α-cristobalite SiO2(101) with 4.9 single silanols per nm², reaction O-[C3H9Si]* + Ru(EtCp)2 → O-Ru(EtCp)* + [C3H9Si]EtCp (Ru(EtCp)2 = bis(ethylcyclopentadienyl)ruthenium) at a full inhibitor layer of (dimethylamino)trimethylsilane (bound by SiMe3(NMe2) + H* → SiC3H9* + C2H7N; 2.5 per nm²), 1.63 nm² cell | r2SCAN+rVV10 (remark: not checked against measurements; from a constrained structure, not a true saddle) | apparent barrier (transition state vs. separated reactants) 4.47 eV | E$_a$ from the adsorbed state 5.10 eV